DFT results

| Formula | Symmetry | Case | Functional | Result |
|---|---|---|---|---|
| Nb3Au2 | I4/mmm | Si substituting for Nb (next to 5 Au and 9 Nb), 6.67% Si | r2SCAN | average DOS within approximately ±0.4 eV of the Fermi level 0.621 states/eV per atom |
| ordered Ba0.5Sr0.5MgSi | P4mm | - | TM | average DOS within approximately ±0.4 eV of the Fermi level 0.171 states/eV per atom |
| (100)-oriented MgYSc surface | P4/nmm | 6.7 Å thick | PBEsol | surface energy per unit area 1.12 J/m^2 |
| Pb7S5Se2 | C2/m | Sn substituting for Pb (site 1 of 4), 1 in 21 | r2SCAN | calculated maximum gap around the Fermi energy 0.630 eV; calculated highest occupied to lowest unoccupied eigenvalue gap 0.630 eV |